DFT results

## VWSb4 (Cm)
PET-OMAD-S (machine-learned potential) results
heat of formation: 0.0 eV per atom

## BaZnAsH (P4/nmm)
DFT-HSE06 results
heat of formation: -0.8 eV per atom